the dissociation of adsorbed CNH into adsorbed CN and H on the Al/Sc-terminated Al3Sc(111) surface was studied in optB88-vdW//rev-vdW-DF2 (remark: not checked against measurements; the surface itself rearranges), where its ΔE_rxn (species adsorbed separately) equals -0.57 eV.
Within optB88-vdW//rev-vdW-DF2, the loss of one H atom from adsorbed C2H2 to the Co(0001) surface, leaving CHC* and H* (remark: not checked against measurements) is found to have a ΔE_rxn (species adsorbed separately) of 0.28 eV.
Within PBE0-D3(BJ) on r2SCAN+rVV10 geometries, the reaction La-O + HF → La-F + H-O of one molecule with one La-O bond in amorphous phase of La2Si2O7 (minimum from a search over such bonds) (remark: the same calculation in r2SCAN+rVV10 missed its lab check on reaction energies; a learned potential made the glass; the search is unsure in glasses with a metal; the attacked bond doesn't fully break) is found to have a reaction energy ΔE referenced to the isolated molecule and the bare glass, negative if favorable of -2.46 eV.
*AlHI2 → *AlI2 + *H on Al3Ta(110) (Al-terminated) was studied in optB88-vdW//rev-vdW-DF2 (remark: this method puts whole depositions too far uphill), where its ΔE_rxn (species adsorbed separately) equals 0.69 eV.
The ligand transfer F* + Zn(CH3)2 → CH3* + ZnF(CH3), which hands CH3 to a top Al atom (originally bonded to 3 O and 3 F) on (0001) surface of fluorinated α-Al2O3, 15.3 F atoms/nm² (cell area 1.37 nm²) was studied in HSE06-D3(BJ)//r2SCAN+rVV10 (remark: not checked against measurements; a surface atom is also pulled from its site; the product has a lower form), where its reaction energy at infinite separation of both reactants and products equals 3.07 eV and its product desorption energy equals 1.91 eV.
Within r2SCAN+rVV10//rev-vdW-DF2, PF* → F* + P* on Si-terminated Mo3Si(110) (remark: not checked against measurements) is found to have a ΔE_rxn (species adsorbed separately) of -1.39 eV.
the reaction Mo((CH3)3CN)2(N(CH3)2)N* → Mo((CH3)3CN)2(N(CH3)2)* + N* on Mo/N-terminated β-Mo2N(001) was studied in rev-vdW-DF2 (remark: this method puts whole depositions too far uphill; the program warned about an electronic state), where its ΔE_rxn (species adsorbed separately) equals -0.17 eV.
the NH3(a) + Cl(a) → NH2(a) + HCl(a) reaction on the Si-terminated (10-11) slab of hexagonal MoSi2 was studied in rev-vdW-DF2 (remark: not checked against measurements), where its ΔE_rxn (species adsorbed separately) equals 0.78 eV.
Within ωB97M-V//r2SCAN+rVV10, the reaction NH2* + H* → NH3(g) (recombinative desorption) at two neighbouring top atoms (Ga-NH2 and Ga-H) on (0001) surface of Al0.25Ga0.75N, hydrogen-terminated away from the reaction site (0.75 ML H coverage, 1.04 nm² surface cell) (remark: not checked against measurements; one random arrangement of the alloy; the surface rearranged as it relaxed) is found to have a reaction energy ΔEr to the isolated products of 3.15 eV, a reaction energy, final state = products on the surface before desorption of 1.16 eV and a desorption energy of the gaseous product of 1.99 eV.
Within RPBE//r2SCAN+rVV10, the reaction C6H6 → C6H5* + H* (by C-H scission) on bare (0001) face of ruthenium (supercell area of 1.01 nm²) (remark: not checked against measurements) is found to have a reaction energy from the separated reactants to the adsorbed products of -0.18 eV.
Within RPBE//rev-vdW-DF2, the reaction HCOOH* → HCO* + OH* on Mo(110) precovered with 5.3 Br per nm² (1.12 nm² cell) (remark: not checked against measurements; the layer rearranges into a higher form than its reference, and a lower one may exist) is found to have a ΔE_rxn (species adsorbed separately) of -1.20 eV.
the dissociation of an adsorbed C6 chain into 2 adsorbed CCC fragments on the Ir(211) surface (chain-C6: a chain of bare carbon atoms) was studied in optB88-vdW//rev-vdW-DF2 (remark: not checked against measurements), where its ΔE_rxn (species adsorbed separately) equals -0.38 eV.
Within ωB97M-V//r2SCAN+rVV10, the reaction Hf(NMe2)4 → HfC8H24N4(H)* (in which the surface's O-H bond parts, with what it took from the surface in brackets; Hf(NMe2)4 = tetrakis(dimethylamido)hafnium) at a full inhibitor layer of chlorotrimethylsilane (bound by SiMe3Cl + H* → SiC3H9* + HCl; 2.5 per nm²), less one molecule per cell, on amorphous HfO2 with 6.7 OH per nm² (1.19 nm² cell) (remark: not checked against measurements; a product has no bond to the surface, and might desorb; one patch of a glass that a learned potential made) is found to have a reaction energy from the separated reactants to the adsorbed products of -1.17 eV.
The reaction Si-O + HCl → Si-Cl + H-O of one molecule with one Si-O bond in P-doped silica glass (PSG, atomic P/Si = 1/8, Si32P4O74 supercell) (scissile bond of 1.63 Å chosen to give a low-energy product, attacked Si center 4-fold coordinated by O, departing O 2-fold by Si with a bond angle of 137°) was studied in PBE0-D3(BJ) on r2SCAN+rVV10 geometries (remark: the same calculation in r2SCAN+rVV10 missed its lab check on reaction energies; the glass is a bond-switching model), where its reaction energy ΔE referenced to the isolated molecule and the bare glass, negative if favorable equals -0.26 eV.
the reaction CCCCC* → CCCC* + C* on Co/Si-terminated CoSi(100) was studied in rev-vdW-DF2 (remark: not checked against measurements; the surface itself rearranges), where its ΔE_rxn (species adsorbed separately) equals 0.81 eV.
Within optB88-vdW//r2SCAN+rVV10, the reaction Ru(EtCp)(NC4H4) → C11H12NRu* + H* (by C-H scission; Ru(EtCp)(NC4H4) = (ethylcyclopentadienyl)(pyrrolyl)ruthenium) on bare (110) face of tungsten (supercell area of 1.13 nm²) (remark: not checked against measurements) is found to have a reaction energy from the separated reactants to the adsorbed products of -4.36 eV.
The reaction Ti-O + H2O → Ti-OH + H-O of one molecule with one Ti-O bond in amorphous TiO2 (at one 1.88 Å bond picked for a low transition state, with the attacked Ti bonded to 5 O, and the leaving O to 3 Ti at angles of 101° and 127° to the bond) was studied in r2SCAN on r2SCAN+rVV10 geometries (remark: the same calculation in r2SCAN+rVV10 missed its lab check on reaction energies; a learned potential made the glass; other bonds change too; the search is unsure in glasses with a metal; the attacked bond doesn't fully break), where its reaction energy ΔE referenced to the isolated molecule and the bare glass, negative if favorable equals -0.33 eV.
Within r2SCAN+rVV10, the reaction Si-C + NH3 → Si-NH2 + H-C of one molecule with one Si-C bond in organosilicate glass (SiCOH) with CH2 as a quarter of its bridges (modelled as Si32C16O48H32) (at one 1.85 Å bond picked as typical, with the attacked Si bonded to 2 O and 2 C, and the leaving C to 2 H and 2 Si at angles of 110°, 110° and 111° to the bond) (remark: this method missed its lab check on reaction energies; the glass is a bond-switching model) is found to have a reaction energy ΔE referenced to the isolated molecule and the bare glass, negative if favorable of 0.16 eV.
Within PBE0-D3(BJ) on r2SCAN+rVV10 geometries, the reaction Si-O + H2O → Si-OH + H-O of one molecule with one Si-O bond in fluorosilicate glass (SiOF) with 7 atomic percent fluorine (model composition Si36F8O68) (one representative site, d(Si–O) = 1.62 Å, ∠Si–O–Si = 150°, attacked Si bound to 4 O, leaving O to 2 Si) (remark: the same calculation in r2SCAN+rVV10 missed its lab check on reaction energies; the glass is a bond-switching model) is found to have a reaction energy ΔE referenced to the isolated molecule and the bare glass, negative if favorable of 0.40 eV.
The reaction O-Hf(MeCp)2(OMe)* + H → O-Hf(MeCp)2* + MeOH (ligand's removal by a hydrogen atom; following O-H* + Hf(MeCp)2Me(OMe) → O-Hf(MeCp)2(OMe)* + CH4; the grafted Hf is bonded to one O of the surface) on α-cristobalite SiO2(101) with single silanols (one OH per surface Si) at 4.9 per nm² (surface supercell of 1.63 nm²) was studied in ωB97M-V//r2SCAN+rVV10 (remark: not checked against measurements), where its E_rxn (separated products vs. separated reactants) equals 0.02 eV.
the reaction Al(CH3)2F* → Al(CH3)2* + F* on Rh(111) was studied in RPBE//rev-vdW-DF2 (remark: this method puts whole depositions too far uphill), where its ΔE_rxn (species adsorbed separately) equals 1.26 eV.
The reaction N-H* + Mo(cht)(CO)3 → N-Mo(CO)3(cht·H)* (Mo(cht)(CO)3 = tricarbonyl(cycloheptatriene)molybdenum) on AlN(0001) surface terminated by NH2 on three quarters of the top Al and by NH3 on the remaining quarter (supercell area of 1.00 nm²) was studied in optB88-vdW//r2SCAN+rVV10 (remark: not checked against measurements; the polar slab has an unscreened field), where its ΔE, separated reactants → adsorbed products, annealed surface equals 1.02 eV.
The reaction [C2H5O]* + Hf(NMe2)4 → NMe2* + [C2H5O]Hf(NMe2)3 (Hf(NMe2)4 = tetrakis(dimethylamido)hafnium) at a full inhibitor layer of ethanol (bound by EtOH + OH* → C2H5O* + H2O; 4.7 per nm²) on amorphous Ta2O5 film surface with an areal OH density of 4.7/nm² (supercell area of 1.27 nm²) was studied in rev-vdW-DF2//r2SCAN+rVV10 (remark: not checked against measurements; one patch of a glass that a learned potential made; the slab has a lower form), where its reaction energy including product desorption, relative to the separated reactants equals -0.21 eV.
The reaction [C4H9S]* + MoO2Cl2 → Cl* + [C4H9S]MoO2Cl at a full inhibitor layer of butanethiol (bound by BuSH + OH* → C4H9S* + H2O; 4.1 per nm²) on amorphous MoO3 surface bearing 4.1 OH groups per square nanometer, a model of the native oxide on Mo metal (supercell area of 1.46 nm²) was studied in HSE06-D3(BJ)//r2SCAN+rVV10 (remark: not checked against measurements; one patch of a glass that a learned potential made), where its reaction energy including product desorption, relative to the separated reactants equals 1.87 eV.